{"formula": "MoWTe4", "case": "sheet", "xc": "DFT (PBEsol)", "ionization potential (IP) [eV]": 4.77}
{"formula": "InS", "case": "sheet", "xc": "DFT (PBEsol)", "ionization potential (IP) [eV]": 6.40}
{"formula": "CrBr3", "case": "sheet, +1% in-plane biaxial strain", "xc": "WC", "ionization potential (IP) [eV]": 6.42}
{"formula": "WMo2S6", "case": "sheet", "xc": "TPSS", "ionization potential (IP) [eV]": 5.91}
{"formula": "PbMg2Br6", "case": "sheet", "xc": "PW91", "ionization potential (IP) [eV]": 6.93}
{"formula": "Mo3WSSe7", "case": "sheet", "xc": "DFT (PBE)", "remark": "doubtful", "ionization potential (IP) [eV]": 5.40}
{"formula": "MoS2", "case": "sheet, +2.4% in-plane biaxial strain", "xc": "RPBE", "ionization potential (IP) [eV]": 5.59}
{"formula": "CdSeMoO6", "case": "sheet, -1.5% in-plane biaxial strain", "xc": "HSE06@PBE", "ionization potential (IP) [eV]": 9.62}
{"formula": "BiSBr", "case": "sheet", "xc": "r2SCAN meta-GGA", "ionization potential (IP) [eV]": 7.03}
{"formula": "PdSeO3", "case": "sheet, -1.5% in-plane biaxial strain", "xc": "DFT-LDA", "ionization potential (IP) [eV]": 5.47}
{"formula": "BO2N", "case": "sheet, uniaxial ΔL/L_0 = -0.5% along the in-plane direction orthogonal to a shortest lattice vector", "xc": "rev-vdW-DF2", "remark": "doubtful", "ionization potential (IP) [eV]": 7.83}
{"formula": "Sn4S5Se3", "case": "sheet", "xc": "DFT (PBE)", "remark": "doubtful", "ionization potential (IP) [eV]": 5.94}
{"formula": "TiZrS6", "case": "sheet, +4.5% in-plane biaxial strain", "xc": "DFT (PBEsol)", "remark": "doubtful", "ionization potential (IP) [eV]": 5.86}
{"formula": "Ge2SeTe", "case": "sheet, +1% in-plane biaxial strain", "xc": "r²SCAN+rVV10", "ionization potential (IP) [eV]": 4.48}
{"formula": "CdSnO2", "case": "sheet", "xc": "DFT (PBE)", "remark": "doubtful", "ionization potential (IP) [eV]": 3.69}
{"formula": "GeSe", "case": "sheet, -2% in-plane biaxial strain", "xc": "HSE06@PBE", "remark": "doubtful: the k-points may have missed a band edge, or a crossing of bands", "ionization potential (IP) [eV]": 4.05}
{"formula": "Bi3SbTe6", "case": "sheet, uniaxial ε = +2% along the shortest lattice translation", "xc": "SCAN", "ionization potential (IP) [eV]": 5.44}
{"formula": "ScBiSTe2", "case": "sheet, +2% in-plane biaxial strain", "xc": "DFT (PBE)", "remark": "doubtful", "ionization potential (IP) [eV]": 6.02}
{"formula": "WS2", "case": "sheet", "xc": "DFT (PBE)", "ionization potential (IP) [eV]": 5.72}
{"formula": "PtSe2", "case": "sheet, uniaxial ΔL/L_0 = +2.4% along the in-plane direction orthogonal to a shortest lattice vector", "xc": "DFT (PBE)", "ionization potential (IP) [eV]": 5.67}
{"formula": "MoSeTe", "case": "sheet, +1% in-plane biaxial strain", "xc": "DFT (PBE)", "remark": "doubtful", "ionization potential (IP) [eV]": 5.56}
{"formula": "Sn2ZrS6", "case": "sheet", "xc": "HSE06@PBE", "ionization potential (IP) [eV]": 7.25}
{"formula": "NbReS2Te2", "case": "sheet", "xc": "PW91", "remark": "doubtful", "ionization potential (IP) [eV]": 4.39}
{"formula": "CdGeI6", "case": "sheet", "xc": "r²SCAN+SOC", "ionization potential (IP) [eV]": 6.04}